Compound; System; Functional; E_vac − E_VBM [eV]
ordered Zr₀.₅Ti₀.₅SnS₄; sheet; DFT (PBE); 6.49